Calculated properties

Zr2PtPdGa2 in P-6m2, (11-20) surface, 8.9 Å film
functional: optPBE-vdW
theoretical band gap: 0.0 eV

Hf4TiMoSi4 (hafnium titanium molybdenum silicide) in P4/m
functional: r2SCAN
density of states within about 0.4 eV of the Fermi level: 0.479 states/eV per atom
energy of mixing from Hf5MoSi4 and Ti5MoSi4 in the P4/m structure: -17.59 meV/atom

In6Ga2PtO8 in Fm-3m, Pb substituting for Ga, 1 in 4
functional: LDA
remark: doubtful: the moment doesn't fit the electron count, so bands are partly filled on this k-mesh
net spin moment of the cell: 0.801 μB
largest spin moment on one atom: 0.039 μB

FeMoO4 in F-43m, neutral Fe vacancy, 24-atom cell, from the pure elements
functional: r2SCAN
remark: doubtful
formation energy: 1.3 eV

Au4Ga4NiPd3Pt4 in I4mm
functional: PET-OMat-S (machine-learned potential)
volume: 16 Å³/atom

ordered Ba3Mo0.5W0.5O6 in R-3
functional: r2SCAN
remark: doubtful
hole mass (harmonic mean over directions): 4.028 m_e

Hf4Bi2SbP in P-3m1, Ga substituting for Sb, 1 in 4
functional: SOGGA
remark: doubtful: it includes the strain energy of another functional's geometry
substitution energy: 0.0 eV

La3Sb (lanthanum antimonide) in Pm-3m, silicon incorporated on the antimony sublattice, 1-in-8 replacement
functional: PBEsol
substitution energy: 1.3 eV

hR24-B3W, (10-10) surface plane, slab thickness = 7.5 Å
functional: mBEEF
density of states within about 0.2 eV of the Fermi level: 0.290 states/eV per atom

intermetallic RuRh2Co2Al5 in Cm, (010) surface plane, slab thickness = 6.2 Å
functional: GAM
remark: doubtful: it includes the strain energy of another functional's geometry
surface energy: 2.6 J/m2

orthorhombic MgN2Si in Pna21, yttrium incorporated on the magnesium sublattice, 1-in-8 replacement
functional: r²SCAN+rVV10
remark: doubtful: differences from other cells or methods may come from unequal k-meshes, smearings or other settings
largest spin moment on one atom: 0.229 μB

F4La2S2Sr in I4/mmm, (100) surface plane, slab thickness = 8.0 Å
functional: HSE06
surface energy: 0.7 J/m2